Calculated properties

| compound | case | theory | remark | calculated doping-induced change in the separation of the host-like conduction and valence band edges [eV] |
|---|---|---|---|---|
| ZnO (P63mc) with Hf on 2.08% of the Zn sites (8.8×10²⁰ cm⁻³) | periodic array of neutral dopants, at the undoped r2SCAN lattice, no spin-orbit coupling | HSE06 on r²SCAN geometries | this method missed its lab check | -0.189 |
| GaAs (F-43m) with C on 3.12% of the As sites (6.9×10²⁰ cm⁻³) | periodic array of neutral dopants, at the undoped r2SCAN lattice, no spin-orbit coupling | HSE06 on r²SCAN geometries | this method missed its lab check | -0.183 |
| β polymorph of Ga2O3 (C2/m) with 6.3×10²⁰ tantalum atoms per cm³ in place of 1.67% of its gallium atoms | neutral dopant in a periodic supercell, site coordinated by 6 O, undoped r2SCAN lattice parameters, without SOC | LAK on r²SCAN geometries | the same calculation in HSE06 missed its lab check | 0.000 |
| Ge:B (Fd-3m, [B] = 8.1×10²⁰ cm⁻³, 1.85% of Ge sites) | periodically repeated neutral dopants, lattice constants fixed at the undoped r2SCAN values, no SOC, L-point conduction band edge | r2SCAN meta-GGA | the same calculation in HSE06 missed its lab check; the band edge that is followed isn't the host's outermost in this method | -0.031 |